Simulation summary

Task: estimate the r2SCAN meta-GGA result for RbKC2 (Pnma) (remark: doubtful).
Answer: hole conductivity effective mass (directional harmonic mean) 2.316 mₑ

Q: What does HSE06 hybrid DFT give for a (001) thin film of Hf4VC5 (~11 Å thick ({100} of the parent cubic lattice))?
A: The calculated band-gap energy is 0.00 eV.

Task: estimate the GGA-PBEsol result for MnNiSn(10-10) (P6_3/mmc) (11.2 Å slab).
Answer: total magnetic moment per atom 1.16 μB per atom

Task: estimate the r2SCAN meta-GGA result for BaSrCa4P4 (C2/m).
Answer: Voigt–Reuss–Hill shear modulus 24.60 GPa, Hill-averaged Young's modulus 61.96 GPa, ΔH_mix relative to BaCa2P2 (P-3m1) and SrCa2P2 (P-3m1) 5.835 meV atom⁻¹, Poisson's ratio (Voigt–Reuss–Hill average) 0.260, longitudinal wave velocity of the polycrystalline aggregate 5.175 km s⁻¹ and polycrystalline shear wave velocity 2.949 km s⁻¹

Q: What does WC give for FeCo2(001) (C2/m) (7.9 Å slab)?
A: The total magnetic moment per atom is 2.06 μB per atom.

Task: estimate the HSE06 hybrid DFT result for a neutral Au antisite on the Ga site (8-fold site) in LaAu4Ga3 (P4/mmm) (calculated in a cell of 32 atoms).
Answer: electronic density of states near the Fermi level (within about 0.4 eV) 0.383 states/eV per atom

Task: estimate the GGA-PBEsol result for the (11-20) surface of WMo2CrN4 (P-6m2) (7.0 Å film).
Answer: specific surface energy 2.69 J/m2

Q: What does r2SCAN meta-GGA give for KBa3Nb4O12 (P4/mmm)?
A: The cell parameter a is 5.763 Å and the lattice constant c is 8.150 Å.